## ZnMg3Se4 [R-3m, no. 166]
DFT (PBEsol) results
bulk modulus K: 69 GPa

## B2AsSb [P-4m2, no. 115]
r2SCAN meta-GGA results
remark: without LO-TO splitting
highest phonon wavenumber at q = 0 (without LO–TO splitting): 680 cm⁻¹

## ZnBe3Se3Te [Pm, no. 6]
WC results
calculated E_gap: 1.4 eV

## 1T-TaTe2 [P-3m1, no. 164]
HSEsol results
density of states within about 0.4 eV of the Fermi energy: 0.477 states/eV per atom

## SnAlCuSe4 [I-4, no. 82], -1% biaxial strain in the (001) plane
HSE06 hybrid DFT results
out-of-plane strain ε⊥ for the (001) orientation: 0.940 %

## CuNiSr2As2 [P-6m2, no. 187]
r2SCAN meta-GGA results
density of states within about 0.2 eV of the Fermi energy: 0.453 states/eV per atom
free-carrier plasma energy averaged over all directions: 3.250 eV
unscreened plasma energy in the basal plane: 3.970 eV
bulk resistivity × MFP, directional mean: 26.56 10⁻¹⁶ Ω m²
in-plane ρ0 × λ (⊥ c): 18.21 10⁻¹⁶ Ω m²

## AgScSi [P-6m2, no. 187]
HSE06 hybrid DFT results
bulk modulus K: 104 GPa

## Ag4ScY [C2/m, no. 12], +1.5% biaxial strain in the (010) plane
SevenNet-0 (machine-learned potential) results
E(ε) − E(0): 1.932 meV/atom
average in-plane stress (tensile positive): 0.976 GPa

## WTa2SiC4 [P3m1, no. 156]
r2SCAN meta-GGA results
E_f: 0.1 eV atom⁻¹

## AlIn2ScN4 [Cmmm, no. 65], at 4.5 GPa
MACE-MPA-0 (machine-learned potential) results
volume per atom: 11 A^3/atom

## LaMg2Ca [Fm-3m, no. 225]
MN12-L results
density of states within about 0.2 eV of the Fermi energy: 0.954 states/eV per atom
mean Fermi speed: 3.421 10⁵ m/s

## TiV2Ir [F-43m]
r2SCAN meta-GGA results
electron-phonon resistivity at 300 K: 12 μΩ cm

## Ga3AlSe4F4 [P3m1, no. 156]
r2SCAN+D3(BJ) results
C13: 14.96 GPa
C33: 34.01 GPa
C44: 11.17 GPa
Hill-averaged Poisson ratio: 0.260

## YSc2In2N5 [Cm]
r2SCAN+D3(BJ) results
relative permittivity εr (electronic contribution, averaged over directions): 8.380
directionally averaged long-wavelength refractive index: 2.895

## GaAlZn2Ag2Te6 [P1, no. 1], at 6 GPa
HSE06 hybrid DFT results
remark: without LO-TO splitting
highest phonon wavenumber at q = 0 (without LO–TO splitting): 369 cm⁻¹

## V6TaMo [P4/mmm]
LAK results
volume per atom: 15 A^3/atom

## CrZrHf2N2 [Amm2, no. 38]
r2SCAN meta-GGA results
density of states within about 0.4 eV of the Fermi energy: 0.490 states/eV per atom
spin polarization P close to the Fermi level: 15.97 %
Γ-point frequency of the computational cell's topmost phonon branch: 561.0 cm⁻¹
largest local magnetic moment (spin contribution): 2.202 μ_B

## NiNbSi [P63mc, no. 186]
r2SCAN meta-GGA results
ρλ along the c-axis: 9.288 10⁻¹⁶ Ω m²

## Sn2HfS5Se [Cm, no. 8], -3% uniaxial strain along [001]
rVV10 results
remark: without LO-TO splitting
highest phonon wavenumber at q = 0 (without LO–TO splitting): 311 cm⁻¹

## In3GaAl2As6 [Pmm2], on the lattice of In3GaAl2Sb6
SOGGA11-X results
calculated E_gap: 0.6 eV

## Zn2MgSSe2 [I-4m2, no. 119], +3% biaxial strain in the (100) plane
PBEsol+D3 results
calculated min. direct gap: 1.400 eV

## Mg3Rh4Al [P4/mmm]
HSE06 hybrid DFT results
remark: doubtful: it includes the strain energy of another functional's geometry
E_f: -0.8 eV atom⁻¹

## CaSrS2 [R-3m, no. 166]
r2SCAN meta-GGA results
E_f: -2.5 eV atom⁻¹

## TiBa2LiO6 [Fm-3m, no. 225]
MACE-MPA-0 (machine-learned potential) results
longitudinal sound speed in the polycrystalline material: 4.466 km/s
polycrystalline shear wave velocity: 2.052 km/s
θD^el: 286.9 K

## In5NP4 [R3m, no. 160]
SevenNet-0 (machine-learned potential) results
E_f: -0.1 eV atom⁻¹

## open-framework Si (Si24) [Cmcm], -0.8% uniaxial strain along [010]
DFT (PBEsol) results
min. optical phonon freq. at Γ (imag. as negative): 54.05 cm⁻¹

## Cu2GeSSe2 [Cmc21, no. 36]
r2SCAN meta-GGA results
remark: without LO-TO splitting
highest phonon wavenumber at q = 0 (without LO–TO splitting): 320 cm⁻¹

## AlPtRhMn [F-43m, no. 216]
rSCAN results
remark: doubtful: it includes the strain energy of another functional's geometry
E_f: -0.9 eV atom⁻¹

## BAl3N2P2 [P3m1]
HISS results
calculated E_gap: 0.0 eV

## Cs2CaMnBr6 [P-3m1]
HSE06 hybrid DFT results
volume per atom: 37 A^3/atom

## AlSr2AsO6 [Fm-3m, no. 225]
MACE-MPA-0 (machine-learned potential) results
volume per atom: 11 A^3/atom

## Sc4CNO2 [I4/mmm, no. 139]
MACE-MPA-0 (machine-learned potential) results
remark: without LO-TO splitting
highest phonon wavenumber at q = 0 (without LO–TO splitting): 499 cm⁻¹